At the r²SCAN level, mode I cleavage on (110) in barium zirconium oxide (Pm-3m) (cubic perovskite, a cut that splits one atomic plane's atoms between the two sides, O outermost on both sides) (remark: this cut was chosen for its relaxed work, and a flat one may break fewer bonds; on a k-mesh that may miss the band edges) shows a theoretical Eg with the two halves rigidly pulled apart by 1.4 Å of 2.40 eV, a theoretical Eg with the two halves rigidly pulled apart by 1.9 Å of 2.17 eV, a theoretical Eg with the two halves rigidly pulled apart by 2.6 Å of 2.03 eV and a theoretical Eg with the two halves rigidly pulled apart by 3.6 Å of 1.96 eV.
At the r²SCAN level, cleavage on the (100) plane of PbSe (Fm-3m) (cut between atomic planes 3.09 Å apart, with Pb and Se outermost on both sides) (remark: on a k-mesh that may miss the band edges) shows a theoretical Eg with the two halves rigidly pulled apart by 0.15 Å of 1.04 eV, a theoretical Eg with the two halves rigidly pulled apart by 0.3 Å of 1.03 eV, a theoretical Eg with the two halves rigidly pulled apart by 0.45 Å of 1.03 eV, a theoretical Eg with the two halves rigidly pulled apart by 0.6 Å of 1.02 eV, a theoretical Eg with the two halves rigidly pulled apart by 0.8 Å of 1.02 eV and a theoretical Eg with the two halves rigidly pulled apart by 1.05 Å of 1.01 eV.
At the HSE06 on r²SCAN geometries level, aluminium arsenide (F-43m) ([111] tensile test at a constant confining pressure of 8 GPa, other stresses relaxed, stress and strain measured from the hydrostatically compressed state) (remark: on a coarse k-mesh that may miss the band edges) shows an Eg at σ_max(r2SCAN) of 0.00 eV.
At the HSE06 on r²SCAN geometries level, In2O3 (Ia-3) (bixbyite-type structure, in tension along [110], other stresses relaxed) (remark: on a coarse k-mesh that may miss the band edges) shows an Eg at σ_max(r2SCAN) of 2.12 eV.
At the r²SCAN level, gallia (C2/m) (β-Ga2O3 structure, b < c < a, β = 104°, uniaxial strain perpendicular to (010), in-plane lattice parameters fixed) (remark: on a k-mesh that may miss the band edges; past the first instability in r2SCAN) shows a theoretical Eg at 27% strain in tension of 0.80 eV.
According to HSE06 on r²SCAN geometries, InP (P63mc) (wurtzite structure, in tension along [10-10], other stresses relaxed) (remark: on a coarse k-mesh that may miss the band edges) has an Eg at σ_max(r2SCAN) of 0.08 eV.
At the r²SCAN level, cuprous iodide (F-43m) (tensile loading in the [110] direction, uniaxial stress state) (remark: on a k-mesh that may miss the band edges) shows a theoretical Eg at 12.5% strain in tension of 1.52 eV and a theoretical Eg at 15% strain in tension of 1.53 eV.
At the r²SCAN+rVV10 level, mode I cleavage on (001) in elemental phosphorus (Cmce) (black-P (A17) type, a < c < b, cut between atomic planes 0.76 Å apart) (remark: on a k-mesh that may miss the band edges) shows a theoretical Eg with the two halves rigidly pulled apart by 0.15 Å of 0.02 eV, a theoretical Eg with the two halves rigidly pulled apart by 0.3 Å of 0.04 eV, a theoretical Eg with the two halves rigidly pulled apart by 0.45 Å of 0.00 eV, a theoretical Eg with the two halves rigidly pulled apart by 0.6 Å of 0.00 eV, a theoretical Eg with the two halves rigidly pulled apart by 0.75 Å of 0.00 eV and a theoretical Eg with the two halves rigidly pulled apart by 0.8 Å of 0.00 eV.
According to r²SCAN, cleavage through a sheet of interstitial H in the (0001) plane of SiC (P63mc) (4H polytype, 6.1 H per nm² or 1 per 2 primitive cells of the plane, neutral cell, cut between atomic planes 1.89 Å apart, with Si outermost on one side and C on the other) (remark: on a k-mesh that may miss the band edges) has a theoretical Eg with the two halves rigidly pulled apart by 0.25 Å of 0.00 eV, a theoretical Eg with the two halves rigidly pulled apart by 0.45 Å of 0.00 eV, a theoretical Eg with the two halves rigidly pulled apart by 0.5 Å of 0.00 eV, a theoretical Eg with the two halves rigidly pulled apart by 0.65 Å of 0.00 eV, a theoretical Eg with the two halves rigidly pulled apart by 0.9 Å of 0.00 eV and a theoretical Eg with the two halves rigidly pulled apart by 1.4 Å of 0.00 eV.
At the HSE06 on r²SCAN geometries level, boron monoarsenide (F-43m) (fully relaxed (111)[1-10] shear deformation) (remark: on a coarse k-mesh that may miss the band edges) shows an Eg at σ_max(r2SCAN) of 0.00 eV.
At the r²SCAN level, barium difluoride (Fm-3m) (fluorite structure, uniaxial tension along [111], all other stress components relaxed) (remark: on a k-mesh that may miss the band edges) shows a theoretical Eg at 12.5% strain in tension of 7.19 eV, a theoretical Eg at 15% strain in tension of 7.14 eV, a theoretical Eg at 17.5% strain in tension of 7.08 eV and a theoretical Eg at 20% strain in tension of 7.02 eV.
At the r²SCAN level, zirconium oxide (P2_1/c) (baddeleyite cell with a < b < c and β = 99°, tensile strain along [001] under uniaxial-stress conditions) (remark: on a coarse k-mesh that may miss the band edges) shows an Eg at σ_max(r2SCAN) of 4.48 eV.
At the r²SCAN level, mode I cleavage on (10-11) in lithium metatantalate (R3c) (LiNbO3-type, corrugated cut, interdigitation depth 0.60 Å, O outermost on each side) (remark: this cut was chosen for its relaxed work, and a flat one may break fewer bonds; on a k-mesh that may miss the band edges) shows a theoretical Eg with the two halves rigidly pulled apart by 1.05 Å of 2.62 eV, a theoretical Eg with the two halves rigidly pulled apart by 1.4 Å of 2.27 eV, a theoretical Eg with the two halves rigidly pulled apart by 1.9 Å of 1.74 eV, a theoretical Eg with the two halves rigidly pulled apart by 2.6 Å of 1.06 eV and a theoretical Eg with the two halves rigidly pulled apart by 3.6 Å of 0.35 eV.